DFT results

According to transition-state theory on optB88-vdW//r2SCAN+rVV10, the reaction [C5H7O2]* + Hf(NO3)4 → NO3* + [C5H7O2]Hf(NO3)3 at a full inhibitor layer of acetylacetone (enol) (bound by Hacac + NH2* → C5H7O2* + NH3; 3.4 per nm²) on amorphous Si3N4 with 4.3 NH2 and 4.3 NH per nm² (1.16 nm² cell, gas at 10 Pa) (remark: not checked against measurements; a higher saddle may lie on the way; from a constrained structure, not a true saddle; its edge-sharing tetrahedra may be unusually reactive; one patch of a glass that a learned potential made; the slab has a lower form; with estimated vibrations) has a kB T² d ln k/dT for the reaction from the adsorbed state at 250 °C of 4.32 eV, a log10 of the forward rate constant from the adsorbed state (s⁻¹) at 250 °C of -28.5, a log10 kr (reverse reaction, kr in s⁻¹) at 250 °C of -20.3 and a log10 of the reaction probability at 250 °C of -33.5.

At the LAK on r2SCAN geometries level, an O atom (bonded to 3 Ga; 3.77 Å from the defect) at interstitial H (charge -1; as a hydroxyl; nearest metals Ga at 2.3 Å, Zn at 2.5 Å, Ga at 2.8 Å, Zn at 2.8 Å and Ga at 2.9 Å) in amorphous multicomponent oxide with In, Ga and Zn cations in a mole ratio of 1:3:2 (remark: such values missed their lab check; a learned potential made the glass; metals trap two of the electrons, and in HSE06 such forms are almost never as stable as charge +1) shows a ¹⁷O NMR quadrupolar coupling parameter C_Q of 4.89 MHz.

According to r2SCAN-D4//PBE0-D3(BJ), the gas-phase reaction VCp2 + NH3 → VCp(NH2) + CpH (remark: not checked against measurements; the saddle lies below the separated products; the barrier from the reactants' complex may be much higher) has a one-step activation enthalpy at 298 K relative to the separated reactants of 134.7 kJ mol⁻¹.

At the r2SCAN level, the 11 O atoms (those within 4 Å of the defect) at interstitial H (charge -1; as H on metal; nearest metals Ga at 1.7 Å, Zn at 1.8 Å, Ga at 2.9 Å, Zn at 2.9 Å and Ga at 3.2 Å) in InGaZnO4 in the amorphous phase (remark: not checked against measurements; a learned potential made the glass; usually not the lowest form at this charge; without the cell's charged background, about 0.2 eV higher per unit of positive charge) shows an average initial-state O 1s core-level binding energy shift relative to the same atoms in the defect-free structure of -0.10 eV.

According to harmonic transition-state theory on optB88-vdW//rev-vdW-DF2, Cl atom transfer from adsorbed SiCl3F to the Si-terminated NbSi2(10-12) surface, leaving SiCl2F* (remark: the same calculation in rev-vdW-DF2 missed its lab check on barriers) has a log10 of the forward rate constant in s⁻¹ at 200 °C of 6.3, a log10 of the forward rate constant in s⁻¹ at 300 °C of 7.3, a log10 of the forward rate constant in s⁻¹ at 400 °C of 8.0, a log10 of the reverse reaction rate per site in s⁻¹ at unit coverages and 300 °C of -0.9 and a log10 γ at 300 °C, γ = reaction probability per gas-surface collision of -4.8.

According to r2SCAN-D4//ωB97X-D3(BJ), the gas-phase dissociation Ru(acac)3 → Ru(acac)2 + acac (acac: acetylacetonato) (remark: not checked against measurements) has a BDE at 0 K of 3.38 eV.

According to transition-state theory on ωB97M-V//r2SCAN+rVV10, 1-hexyne adsorbed on methylated amorphous SiO2 (a model of SiOCH), with 2.8 Si-CH3 and 1.4 OH per nm² (1.45 nm² cell, gas at 10 Pa) (remark: not checked against measurements; one patch of a glass that a learned potential made; the slab may have a lower form) has a log10 of the equilibrium site occupancy (fraction of sites) by the intact molecule at 250 °C, neglecting reactions of -5.9.

According to binary-encounter-Bethe (BEB) theory on Hartree-Fock orbitals with an ωB97M-V threshold, gaseous HfCl(NH2) (name: amidochlorohafnium) (remark: not checked against measurements; Hartree-Fock's electronic state may differ from DFT's; the spin-orbit correction may lower a closed shell slightly too much) has a total electron ionization cross section at 8 eV of 0.242 Å², a total electron ionization cross section at 10 eV of 1.04 Å², a total electron ionization cross section at 12 eV of 1.76 Å², a total electron ionization cross section at 15 eV of 3.31 Å², a total electron ionization cross section at 20 eV of 5.79 Å² and a total electron ionization cross section at 30 eV of 8.67 Å².

At the RPBE-D3//r2SCAN+rVV10 level, SiH2I2 on the fully Si–H terminated Si(111) surface (coverage 0.87 per nm², intact) (remark: not checked against measurements) shows a ΔE_ads (negative means binding) of -0.35 eV.

According to ωB97M-V/C-PCM//B3LYP-D4, aqueous Ge–Si scission in a Ge(SiH3)(OH)2-SiH3 cluster used to model SiGe (H2O as the attacking species, F⁻ as the assisting anion) (3 further explicit waters, etchant at 1 mol/L, associative path) (remark: this method missed its lab check; in ωB97M-V/SMD it lies below a neighboring minimum, so is no barrier from that side) has a Gibbs free energy of TS3 (2 H transfers) relative to the separated reactants at 25 °C of 116.0 kJ mol⁻¹.

At the r2SCAN+rVV10 level, a free-standing (111) film of 5 cation layers cut from cubic P-43m HfO2 (with 2 × (O replaced by NH) on each face per 44 Å² cell) (remark: not checked against measurements; the film left that phase as it relaxed, and what it became depends on the search; sensitive to the arrangement of H) shows an avg. bond length of NH bound to 2 cations (lower-E_vac face) of 2.14 angstrom, an average Bader charge q(NH) at sites with 2 nearest-neighbour cations on the face of lower vacuum level of -1.22 e, an avg. bond length of NH bound to 3 cations (lower-E_vac face) of 2.27 angstrom, an average Bader charge q(NH) at sites with 3 nearest-neighbour cations on the face of lower vacuum level of -1.24 e, an average bond length of 3-fold coordinated O at the surface with the lower vacuum level of 2.14 angstrom and an average Bader charge QB of oxygen with 3 neighbouring cations at the face where the vacuum level is lower of -1.35 e.

At the rev-vdW-DF2 level, CH2N adsorbed on Cu(111) (remark: this method missed its lab check) shows a formation energy (gas-phase references: CH4, NH3, H2) of 2.07 eV.

According to r2SCAN, Ag migration by the vacancy mechanism in Mo2N (I41/amd) (on Mo's site, paired with a vacancy of Mo) (remark: this method missed its lab check; the host's order may not be its lowest; the perfect host can distort, which makes this less sure; may not be converged with the cell's size) has an Ea for diffusion at constant cv of 3.14 eV.

At the rev-vdW-DF2 level, the TS geometry for migration of atomic hydrogen into the Al3Sc(111) surface terminated by both Al and Sc (1.1 H atoms/nm², between its most stable site up to 2.15 Å deep and that 2.15 to 4.3 Å deep) shows a largest atomic displacement in the host lattice of 0.23 angstrom and an elastic strain energy stored in the host lattice of 0.24 eV.

According to ωB97M-V//ωB97X-D3(BJ), gaseous Bi(NH2)⁺ (cation of: amidobismuth) has a spin multiplicity of the ground state of 2.

At the r2SCAN level, an In atom (neighbours O at 2.16, 2.17, 2.20, 2.21, 2.28 and 2.29 Å; nearest metal Zn at 3.09 Å; 4.8 Å from the defect) at an O vacancy (charge +1; the missing O was bonded to 1 Ga and 2 Zn; nearest metals Ga at 1.8 Å, Zn at 2.0 Å, Zn at 2.8 Å, Zn at 3.0 Å and Zn at 3.3 Å) in amorphous multicomponent oxide with In, Ga and Zn cations in a mole ratio of 2:1:1 (remark: a learned potential made the glass; this form is never the stable one in HSE06) shows a s contribution to the local spin moment in the PAW sphere of 0.001 electrons, a p-electron spin moment of the atom within its PAW sphere of 0.001 electrons and an on-site d spin population (PAW sphere) of 0.001 electrons.